DFT results

rev-vdW-DF2 gives TaMoN2 (space group Pmm2, no. 25) (Pmm2 order with 33% unlike pairs) (remark: doubtful: it includes the strain energy of another functional's geometry) a relative energy vs. the Pmm2 ordering with 17% heteroatomic pairs of -2.700 meV atom⁻¹.